According to DFT (PBE), a neutral Ta interstitial in TaC (P63mc) (32-atom cell, Ta-rich) (remark: doubtful: it includes the strain energy of another functional's geometry) has a formation energy of 3.6 eV.

According to DFT (PBE), the (010) surface of oP10-FeB4 (5.3 Å slab) (remark: doubtful) has a DOS within ~0.2 eV of E_F of 0.472 states/eV per atom.

At the DFT (LDA) level, a Si-on-Sb substitution (site 2 of 2) in In4 N1 Sb3 (Amm2) (dopant: Si, 8.33%) shows an a-axis lattice constant of 4.219 Å, a b lattice parameter of 8.603 Å, a lattice parameter c of 12.12 Å, an average nearest-neighbor distance at the 4-coordinate dopant site of 2.562 Å and a change in cell volume per atom of -1.772 %.

At the rev-vdW-DF2 level, Ga1 Sb3 Se4 Te2 (Cm) shows a DOS within ~0.4 eV of E_F of 0.220 states/eV per atom.

According to DFT (LDA), a 2D form of Mo1 Se1 Te1 (Pmn21) (1 layer thick) has a work function of 4.6 eV.

According to DFT (PBEsol), Ta substituting for Sn in Pb2SnTiO6 (P4mm) (1 in 4) has a ΔE_sub of -3.4 eV.

At the rev-vdW-DF2 level, the (10-10) surface of 1T-PdTe2 (17.7 Å slab) shows a work function of 4.9 eV.

At the LDA+U level, the (11-20) surface of Mg1 S5 Zn4 (R3m) (5.8 Å slab) shows an electron affinity (EA) of 3.7 eV.

At the HSE06@PBE level, the (100) surface of Ge1 Li2 Pb1 S4 (I-42m) (13.0 Å slab) shows a calculated band-gap energy of 2.8 eV. Measurements on bulk Ge1 Li2 Pb1 S4 (tetragonal, I-42m) find a band gap of 2.41 eV.

According to DFT (PBEsol), the (010) surface of orthorhombic Cd2SnO4 (14.9 Å slab) has an electron affinity (EA) of 5.4 eV.

At the DFT (r2SCAN) level, Bi on a lattice site in gray antimony (Sb) (sublattice concentration 1/32) shows an a-axis lattice constant of 4.350 Å, a lattice parameter c of 11.60 Å, an average nearest-neighbor distance at the 6-coordinate dopant site of 3.224 Å and a change in cell volume per atom of 0.641 %.

According to DFT (LDA), Ga8 S3 Se3 Te2 (P3m1) (remark: doubtful: it includes the strain energy of another functional's geometry) has an alloy formation enthalpy from the P3m1 parent compounds Ga4TeSe3 and Ga4TeS3 of 4.928 meV/atom.

At the hybrid DFT (HSE06) level, Al3 As6 Ga2 In1 (P3m1) (remark: doubtful: it includes the strain energy of another functional's geometry) shows an alloy formation enthalpy from the P3m1 parent compounds InGa5As6 and InAl5As6 of 0.399 meV/atom.

At the DFT (PBEsol) level, Ca3 O4 Sr1 (R-3m) shows a softest optical mode frequency at q = 0 (negative if unstable) of 102.1 cm⁻¹.

According to DFT (LDA), Co2 Ge3 Pd1 Ti3 (Amm2) (remark: doubtful: it includes the strain energy of another functional's geometry) has an alloy formation enthalpy from the P31m parent compounds TiPdGe and TiCoGe of 14.92 meV/atom.

According to PET-OMat-S (machine-learned potential), a neutral C vacancy (next to 4 Hf and 2 Zr) in C2 Hf1 Zr1 (P4/mmm) (32-atom supercell, referenced to the pure elements) has a formation energy of 1.2 eV.